Calculated properties

1. TlGe2PH4Cl6 (P2_1): hybrid DFT (HSE06) calculated band gap 4.03 eV
2. PtFeSi (Pnma), neutral Fe vacancy, Fe-rich growth conditions: DFT (r2SCAN) formation energy 0.37 eV
3. Ba3(PO4)2 (tribasic barium phosphate) (R-3m): DFT (r2SCAN) hole self-trapping energy 0.87 eV, depth of the self-trapped hole's level 2.22 eV, depth of the level of a hole self-trapped on O 2.22 eV
4. Mo8Si15Sb (P4mm): DFT (r2SCAN) magnetic moment 0.00 μB/atom
5. Sn4RhLa5 (Cmcm): DFT (r2SCAN) shear modulus 24 GPa, Young's modulus 64 GPa
6. CuI (copper monoiodide) (P-3m1), (0001) face: r²SCAN+D4 ionization potential 4.92 eV [measured: CuI (F-43m): ionisation energy 5.2 eV]
7. Zr5Si3C (P63/mcm): DFT (r2SCAN) density 5.89 g/cm³, energy above competing phases 27 meV/atom, cohesive energy 6.49 eV/atom, states at Fermi level 0.57 per eV per atom
8. Pt2NiNb (I4/mmm): r²SCAN+rVV10 formation energy -0.63 eV/atom
9. Ta2O5 (ditantalum pentoxide) (C2/m): r²SCAN+rVV10 bulk modulus 71 GPa
10. Sr6C (Pnma): r²SCAN+D3 volume 45.7 Å³/atom
11. Ru12CrGe10As (P3): DFT (r2SCAN) density 10.02 g/cm³, energy above competing phases 75 meV/atom, cohesive energy 5.23 eV/atom
12. NiThGe2 (Cmcm): DFT (r2SCAN) density 9.71 g/cm³, energy above competing phases -42 meV/atom, cohesive energy 5.34 eV/atom, states at Fermi level 0.31 per eV per atom
13. CuMg2 (P6_222): RPBE adsorption energy of H by RPBE -0.20 eV
14. Hf3Mg2Li2N6 (C2/m): DFT (r2SCAN) formation energy -1.43 eV/atom
15. YLiTe2 (P-3m1): DFT (r2SCAN) formation energy -1.54 eV/atom
16. YDy3N4 (P6_3/mmc): DFT (r2SCAN) (remark: 4f moments left out) magnetic moment 0.00 μB/atom
17. KAsTeO6 (P-31c): DFT (r2SCAN) formation energy -1.41 eV/atom
18. La3Co4Si4I (I-4m2): DFT (r2SCAN) calculated band gap 0.00 eV
19. MgGa2SiAs4 (I-42m), (102) surface: DFT (r2SCAN) ionization potential 5.32 eV
20. alpha-Bi2O5Se: hybrid DFT (HSE06) calculated least direct gap 4.06 eV, calculated band gap with spin-orbit coupling 3.70 eV
21. TiNa2O3 (Cc), (110) face: DFT (r2SCAN) (remark: may be polar) surface energy 0.72 J/m2
22. CoScSb (F-43m): DFT (r2SCAN) bulk modulus 94 GPa
23. MnNi3Si8 (Pm-3m): DFT (r2SCAN) (remark: the magnetic order is undecided) largest atomic moment 1.22 μB, magnetisation 0.08 T, size of the spin polarisation at Fermi level 37 %, lead of parallel spins over the best other order 0.0 meV per magnetic atom
24. Mo14V14O76Te (P1): r²SCAN+rVV10 volume 13.6 Å³/atom
25. BaLa2PdPt2 (P21/m): r²SCAN+rVV10 magnetic moment 0.00 μB/atom
26. Ir4NdCsSi4 (P4/nmm): DFT (r2SCAN) (remark: 4f moments left out) magnetic moment 0.00 μB/atom
27. Sn2Nb3B4 (Cmmm): DFT (r2SCAN) volume 13.8 Å³/atom
28. Nb8Rb3O12 (I4/mmm): DFT-PBEsol volume 14.6 Å³/atom
29. AlCdLiF6 (P6_322): vdW-DF-cx volume 11.6 Å³/atom
30. α-PbO2-type SnO2 (Pbcn): r²SCAN+rVV10 density 7.08 g/cm³, energy above competing phases 13 meV/atom, cohesive energy 4.99 eV/atom [measured: SnO2 (P42/mnm): cohesive energy 1381.1 kJ/mol (enthalpy of atomisation at 298.15 K); SnO2 (cassiterite, P42/mnm): density 6.9 g/cm³ (average for mineral)]
31. HfGdLa2O5N (Cmc2_1): hybrid DFT (HSE06) calculated band gap 3.56 eV
32. Co8Mn3BaGe3As2 (P4/nmm): DFT (r2SCAN) volume 14.4 Å³/atom